First-principles data

According to r2SCAN+rVV10, C17H14BrNO4 (space group P-1, no. 2) has a nearest-neighbour H–O distance of 0.97 Å, a nearest-neighbour H–N distance of 1.01 Å, a nearest-neighbour C–H distance of 1.08 Å, a nearest-neighbour C–O distance of 1.22 Å, a nearest-neighbour C–N distance of 1.37 Å and a nearest-neighbour spacing d(C–C) of 1.38 Å.
At the r2SCAN level, Ba2In3Ge (space group Cm, no. 8) shows an ε_2^inter(3 eV) of 17 and an ε_2^inter(5 eV) of 4.6.
According to r2SCAN, Fe3Ru (space group P4/mmm, no. 123) has an average Bader volume per Fe atom of 11.3 Å^3 and an average Bader volume per Ru atom of 15.8 Å^3.
At the r2SCAN+rVV10 level, KAcSiS4 (space group P21/m, no. 11) shows an average volume per atom of 26.3 Å³ per atom.